Computed values

When the point defect Ge_Sn in SnZnCuAgSe₄ (I4̄) (1 out of 4) is calculated with r2SCANh, the calculated HOMO-LUMO energy gap ΔEHL is 0.824 eV. When the point defect Zn_Mg⁰ (4-fold site) in Sn₂ZnMg₃O₈ (Imm2) (28-atom cell, chemical potentials of the pure elements) is calculated with mBEEF (remark: doubtful: it includes the strain energy of another functional's geometry), the formation energy is 2.77 eV. We ran HISS on the (010) surface of Co2Pt2Cu (Imm2) (5.4 Å film) and found that its workfunction is 4.88 eV. When a (100)-oriented surface of AlCd₂AgSe₄ (I4̄2m) (12.0 Å thick film) is calculated with r2SCAN, the ionisation energy is 6.16 eV. We ran PBEsol on the point defect V_Mg⁰ in SnMgRbCs (Amm2) (32-atom cell, chemical potentials of the pure elements) (remark: doubtful) and found that its formation energy is 1.39 eV. When a (0001)-oriented surface of Co₃Rh (P6₃/mmc) (8.1 Å thick film) is calculated with PBEsol, the electronic density of states near the Fermi level (within about 0.2 eV) is 1.078 states/eV per atom, the spin polarization near the Fermi level is -41.70 % and the largest on-site spin moment is 1.870 Bohr magnetons. We ran HSE06 on the point defect Hᵢ⁰ in PbSr₃Te₄ (Pmmm) (32-atom cell, chemical potentials of the pure elements) (remark: doubtful: it includes the strain energy of another functional's geometry) and found that its formation energy is 1.83 eV. When Se substituting for Sb (site 1 of 8) in In3Ga4AlSb8 (Pm) (1 in 16) is calculated with r2SCAN, the lattice parameter a is 7.733 angstrom, the lattice parameter b is 4.464 angstrom, the c lattice constant is 14.69 angstrom, the ⟨dNN⟩ (dopant site, 4-fold coordination) is 2.713 angstrom and the ΔV_atom/V_atom is -0.053 %. We ran PBEsol on the point defect V_W⁰ (next to 3 Mo, 3 Ta and 2 W) in Mo₄W₃Ta₄ (C2/m) (supercell of 44 atoms) and found that its electronic density of states near the Fermi level (within about 0.4 eV) is 0.624 states/eV per atom. When a (101̄1)-oriented surface of Ir₃Fe₂ (R3̄m) (6.9 Å thick film) is calculated with r2SCAN, the workfunction is 4.90 eV. When a (010)-oriented surface of RuTi₃ (Immm) (8.9 Å thick film) is calculated with PBEsol, the γ_surf is 2.21 J/m2. We ran HSE06 on the point defect Liᵢ⁰ in Ge₈S₃Te₅ (Cm) (supercell of 32 atoms) and found that its calculated largest energy gap near the Fermi level is 0.437 eV and its calculated HOMO-LUMO energy gap ΔEHL is 0.000 eV. We ran HSE06 on the (100) surface of YCo2Ge2 (I4/mmm) (3.9 Å film) and found that its workfunction is 4.31 eV. When GaAu₂Zr (Fm3̄m) is calculated with PBEsol, the electronic density of states near the Fermi level (within about 0.4 eV) is 0.366 states/eV per atom. When a (101̄1)-oriented surface of ZrGe₂O₆ (P3̄1m) (12.4 Å thick film) is calculated with HSE06, the CBM depth below vacuum is 3.22 eV. When the (100) surface of RuCo2Cu (I-4m2) (7.0 Å film) is calculated with rMS-RPBEl (remark: doubtful: it includes the strain energy of another functional's geometry), the γ_surf is 2.24 J/m2.